Computed values

- InNi2O6Ti (R3, rhombohedral): SCAN magnetic moment 0.30 Bohr magnetons per atom
- Co5Cu2 (C2/m, monoclinic): v2-sregTM magnetic moment 1.19 Bohr magnetons per atom
- CoCu2PbSe4 (Fmm2, orthorhombic): r2SCAN magnetic moment 0.30 Bohr magnetons per atom
- BaMnP2S8 (P-3, trigonal): r2SCAN magnetic moment 0.25 Bohr magnetons per atom